## beta-Si3N4, uniaxially strained by -0.8% along [0001]
DFT (PBE) results
average strain perpendicular to the loading direction: 0.142 %

## In2GaAlO6 (R3, No. 146), uniaxially strained by -1.5% along [1-100]
DFT (PBEsol) results
average strain perpendicular to the loading direction: 0.499 %

## Cu2InAlO4 (P-6m2), -1% uniaxial strain along [0001]
DFT (PBEsol) results
average strain perpendicular to the loading direction: 0.407 %

## ScInN2 (R-3m, No. 166), uniaxially strained by -3% along [0001]
DFT (PBE) results
average strain perpendicular to the loading direction: 0.635 %